Q: What does rSCAN give for BaSrSn4O6 (barium strontium tin oxide) (Amm2)?
A: The directionally averaged hole effective mass (harmonic mean) is 0.310 m_e.